Computed values

According to r2SCAN+rVV10, orthorhombic WTe<sub>2</sub> has a first-neighbor distance r(W–Te) of 2.71 Å.
According to r2SCAN, PbSiO3 (space group P2/c) has a first-neighbor distance r(Si–O) of 1.60 Å and a first-neighbor distance r(Pb–O) of 2.26 Å.
At the r2SCAN level, orthorhombic AcAsO (space group Cmcm, No. 63) shows a Fermi-level DOS projected onto Ac 6d orbitals (per eV per Ac atom) of 0.058, a Fermi-level DOS projected onto Ac 5f orbitals (per eV per Ac atom) of 0.039, a Fermi-level DOS projected onto As 4s orbitals (per eV per As atom) of 0.020, a Fermi-level DOS projected onto As 4p orbitals (per eV per As atom) of 0.36 and a Fermi-level DOS projected onto O 2p orbitals (per eV per O atom) of 0.023.
According to r2SCAN+rVV10, triclinic NH<sub>4</sub>B<sub>6</sub>PO<sub>10</sub>(OH)<sub>4</sub>·H<sub>2</sub>O (space group P-1, No. 2) has a dE_g/dP of 140 meV/GPa, a theoretical dE_g/d ln V of -2.76 eV, a theoretical slope of the minimum direct gap vs. ln(V/V<sub>0</sub>) of -2.76 eV and a bulk modulus −V(∂P/∂V) of 19.8 GPa.
According to r2SCAN+rVV10, monoclinic CsPuSnSe<sub>3</sub> (space group P2<sub>1</sub>/m, No. 11) has a conduction-band effective mass of 4.90 mₑ.
According to r2SCAN, orthorhombic CuZn (space group Pnma, No. 62) has an absolute value of eQV_zz/h at the zinc nucleus of 1.97 MHz and a highest nuclear quadrupole resonance frequency of zinc of 0.585 MHz.
According to r2SCAN, Ta5AlSi2 (space group I4/mcm) has a L* of 76, a CIELAB red-green coordinate a* of 0.00, a b* coordinate in CIELAB colour space of 4 and a CIELAB chroma C* of 4.
At the HSE06 level, hexagonal LaMg<sub>3</sub>As<sub>3</sub> (space group P6<sub>3</sub>/mmc, No. 194) shows a theoretical band gap of 1.30 eV.
At the r2SCAN level, monoclinic Ba<sub>3</sub>SrAu (space group Cm, No. 8) (remark: metallic, and in good metals electrons carry most of the heat) shows a B/G of 1.81, a longitudinal speed of sound of 2.16 km/s, a v<sub>t</sub> of 1.22 km/s, a mean sound speed of 1.35 km/s, a θ<sub>D</sub> of 109 K and a minimum phonon thermal conductivity of 0.19 W m-1 K-1.
At the r2SCAN level, tetragonal CeNi<sub>9</sub>In<sub>2</sub> (space group P4/mbm, No. 127) shows a distance between nearest nickel atoms of 2.37 Å, a first-neighbor distance r(Ni–In) of 2.62 Å and a first-neighbor distance r(Ce–Ni) of 3.00 Å.
According to r2SCAN+rVV10, monoclinic C<sub>16</sub>H<sub>16</sub>Au<sub>2</sub>Cl<sub>4</sub>CuN<sub>10</sub> (space group C2/m, No. 12) has an E(VB) − E(VB−1) in the spin channel of the valence-band maximum of 0.02 eV.
At the r2SCAN level, monoclinic La<sub>3</sub>Cu<sub>2</sub>In<sub>3</sub> (space group C2/m, No. 12) shows an E<sub>form</sub> of -0.47 eV per atom.
At the r2SCAN+rVV10 level, trigonal LaGeI (space group P-3m1, No. 164) shows a theoretical band gap including spin-orbit coupling of 0.00 eV.
At the r2SCAN level, orthorhombic VNiPt (space group Pmmm, No. 47) shows an unscreened Drude plasma frequency ħω_p of 4.76 eV, a smallest eigenvalue of the unscreened plasma frequency tensor of 2.48 eV, a lowest plasmon energy ħω_pl of 12.25 eV, a fraction of incident sunlight absorbed by an opaque specimen of 36 %, a luminous transmittance of a 10 nm thick film of 9 % and a width of the photon-energy range with hyperbolic dispersion of 0.00 eV.
According to r2SCAN, tetragonal Ti<sub>5</sub>AlSb<sub>2</sub> (space group I4/mcm, No. 140) has a shear modulus μ of 72.1 GPa, a Young's modulus of 181 GPa, a Poisson's ratio of 0.26, a density ρ of 5.95 g cm⁻³, a bulk modulus −V(∂P/∂V) of 124 GPa and a Ranganathan–Ostoja-Starzewski anisotropy index of 0.16.
According to r2SCAN+rVV10, monoclinic C<sub>9</sub>H<sub>16</sub>N<sub>2</sub>O<sub>7</sub>S (space group P2<sub>1</sub>, No. 4) has a first-neighbor distance r(O–S) of 1.46 Å.
According to r2SCAN, monoclinic Rh<sub>4</sub>Sb<sub>3</sub>As (space group Pm, No. 6) has a theoretical band gap of 0.00 eV.
According to r2SCAN+rVV10, orthorhombic PdSeS (space group P2<sub>1</sub>2<sub>1</sub>2<sub>1</sub>, No. 19) has an elastic stiffness constant C<sub>11</sub> of 168 GPa, an elastic stiffness constant C<sub>12</sub> of 28.8 GPa, an elastic stiffness constant C<sub>13</sub> of 31.1 GPa, an elastic stiffness constant C<sub>22</sub> of 210 GPa, an elastic stiffness constant C<sub>23</sub> of 23.6 GPa and an elastic stiffness constant C<sub>33</sub> of 34.6 GPa.
At the r2SCAN level, hexagonal Ta<sub>2</sub>Mn<sub>3</sub>Si (space group P6<sub>3</sub>/mmc, No. 194) shows a shear modulus μ of 133 GPa, a Young's modulus of 327 GPa, a Poisson's ratio of 0.23, a density ρ of 11.4 g cm⁻³, a bulk modulus −V(∂P/∂V) of 202 GPa and a Ranganathan–Ostoja-Starzewski anisotropy index of 0.06.
According to r2SCAN, orthorhombic Y<sub>6</sub>MgCu<sub>2</sub> (space group Immm, No. 71) has an average volume of yttrium atoms by Bader partitioning of 24.1 Å^3, an average volume of magnesium atoms by Bader partitioning of 37.9 Å^3 and an average volume of copper atoms by Bader partitioning of 30.0 Å^3.
At the r2SCAN+rVV10 level, triclinic C<sub>16</sub>H<sub>12</sub>F<sub>3</sub>NO<sub>4</sub> (space group P-1, No. 2) shows a C 2p PDOS per atom integrated over occupied states of 2.6, an occupied C 2p band centre relative to the VBM of -5.17 eV, a H 1s PDOS per atom integrated over occupied states of 0.6, an occupied H 1s band centre relative to the VBM of -6.25 eV, an O 2p PDOS per atom integrated over occupied states of 4.7 and an occupied O 2p band centre relative to the VBM of -3.56 eV.
At the r2SCAN+rVV10 level, tetragonal SrCa<sub>4</sub>Te<sub>5</sub> (space group I4/mmm, No. 139) shows an energy above the convex hull of 11 meV/atom, a cohesive energy per atom of 4.27 eV per atom, a density ρ of 4.45 g cm⁻³ and a heat of formation with spin-orbit effects included of -1.929 eV per atom.
According to r2SCAN, cubic CuMgCr<sub>4</sub>Se<sub>8</sub> (space group F-43m, No. 216) has a Cu local moment of -0.17 Bohr magnetons and a Cr local moment of 2.91 Bohr magnetons.
According to r2SCAN, tetragonal LaMnRhSi<sub>2</sub> (space group I-4m2, No. 119) has an absolute value of eQV_zz/h at the manganese nucleus of 5.99 MHz, a highest nuclear quadrupole resonance frequency of manganese of 1.72 MHz, a Rh-site V<sub>zz</sub> of -0.91 ×10²¹ V/m², a quadrupole asymmetry parameter for rhodium of 0.33, a Si-site V<sub>zz</sub> of -2.48 ×10²¹ V/m² and a quadrupole asymmetry parameter for silicon of 0.99.
According to r2SCAN, orthorhombic CaLaPtAg (space group Amm2, No. 38) has a bulk modulus K of 61 GPa.
According to r2SCAN, orthorhombic Sr<sub>2</sub>LaTa<sub>3</sub>O<sub>11</sub> (space group Immm, No. 71) has an elastic stiffness constant C<sub>11</sub> of 378 GPa, an elastic stiffness constant C<sub>12</sub> of 111 GPa, an elastic stiffness constant C<sub>13</sub> of 78.8 GPa, an elastic stiffness constant C<sub>22</sub> of 257 GPa, an elastic stiffness constant C<sub>23</sub> of 59.6 GPa and an elastic stiffness constant C<sub>33</sub> of 166 GPa.
According to r2SCAN+rVV10, tetragonal Na<sub>4</sub>PoSe (space group P4/mmm, No. 123) has an E<sub>form</sub> of -1.08 eV per atom.
At the r2SCAN level, orthorhombic ScNbC (space group Pmmn, No. 59) shows a Fermi-level DOS projected onto Sc 3d orbitals (per eV per Sc atom) of 0.30, a Fermi-level DOS projected onto Nb 4d orbitals (per eV per Nb atom) of 0.49 and a Fermi-level DOS projected onto C 2p orbitals (per eV per C atom) of 0.069.
At the r2SCAN+U level, triclinic Nd<sub>4</sub>V<sub>5</sub>Si<sub>4</sub>O<sub>22</sub> (space group P-1, No. 2) shows an electron effective mass m<sub>e</sub>* at 2° from a of 0.54 mₑ and a m<sub>e</sub>* at 11° from the (010) plane normal of 11 mₑ.
At the r2SCAN+rVV10 level, C6H4BrN3O4 (space group P21/c) shows an energy above the convex hull of 548 meV/atom, a cohesive energy per atom of 4.72 eV per atom and a density ρ of 2.19 g cm⁻³.
At the r2SCAN level, monoclinic Rb<sub>3</sub>NpF<sub>6</sub> (space group P2<sub>1</sub>/c, No. 14) shows a m<sub>e</sub>* at 7° from the ab-plane normal of 0.51 mₑ, an electron effective mass m<sub>e</sub>* at 7° from a of 0.54 mₑ and a m<sub>e</sub>* along b of 0.55 mₑ.
At the r2SCAN level, orthorhombic Mg<sub>14</sub>GaSi (space group Amm2, No. 38) shows a bulk resistivity times mean free path along the axis where the product is largest of 17.8 ×10⁻¹⁶ Ω m².